Computed values

r²SCAN+rVV10 with HSE06 band edges predicts that cubic ZnSe2(110)/cubic CoSb3(110) has a valence offset (film less substrate) of -0.321 eV and a conduction offset (film less substrate) of 0.538 eV.
r²SCAN+rVV10 predicts that hexagonal LiPd(10-11) grown on trigonal CaSb2O6(11-20) has a shortest distance across of 1.73 Å and an interface dipole of -2.29 eV.
r²SCAN+rVV10 gives the Co(10-10)/1L-WSe2 junction a unrelaxed work of separation of 0.934 J/m², a spacing of 2.32 Å, a work function of the contact of 4.86 eV and a change of vacuum level on adding the sheet of -0.671 eV.
r²SCAN+rVV10 with HSE06 band edges predicts that the interface between Pb(111) and ZnO(10−10) has an electron barrier of -0.00441 eV.
r²SCAN+rVV10 gives tetragonal MoB(001) grown on cubic TaN(100) a work of separation of 4.17 J/m², a shortest distance across of 2.38 Å and a contact potential of 1.57 eV.
r²SCAN with HSE06 band edges predicts that a film of Tl3Zr on a-ZrO2 (remark: a learned potential made the glass; doubtful) has a hole barrier of 4.07 eV.
r²SCAN+rVV10 with HSE06 band edges predicts that tetragonal Ag2ZnSnS4(103)/tetragonal CuInSe2(101) has a valence offset (film less substrate) of -0.178 eV and a conduction offset (film less substrate) of 0.405 eV.
r²SCAN+rVV10 gives Cmcm SrSn(010) on I-42d SiO2(101) a shortest distance across of 2.34 Å.
r²SCAN+rVV10 with HSE06 band edges predicts that cubic PbSe(110)/rhombohedral SrCN2(11-20) has a valence offset (film less substrate) of 1.41 eV and a conduction offset (film less substrate) of -2.68 eV.
r²SCAN predicts that a WSi2/AlSb(110) Schottky contact has an interface energy of 1.84 J/m².
r²SCAN+rVV10 gives tetragonal ZrS(001) grown on cubic Cu(110), lattice match 4 a work of separation of 1.48 J/m², a shortest distance across of 2.22 Å and a contact potential of -1.13 eV.
r²SCAN gives a GaN channel with an a-Zn0.8B0.2O1.1 dielectric (remark: a learned potential made the glass) an insulator density of 4.58 g/cm³ and an insulator's optical permittivity of 3.41.
r²SCAN+rVV10 with HSE06 band edges predicts that the interface between Rh(111) and Sr-terminated SrHfO3(010) has an electron barrier of 2.77 eV.
r²SCAN+rVV10 with HSE06 band edges predicts that cubic AlAs(110)/orthorhombic SiB3(110) has a valence offset (film less substrate) of 0.390 eV and a conduction offset (film less substrate) of 0.181 eV.
r²SCAN+rVV10 predicts that Fm-3m Al(111) on R-3m RbHoO2(10-14) has a shortest distance across of 1.82 Å and an interface dipole of 3.14 eV.
r²SCAN+rVV10 gives hexagonal Mo2GaC(0001) grown on cubic LaAlO3(110) (remark: this method failed a lab check: work of separation) a work of separation of 2.07 J/m².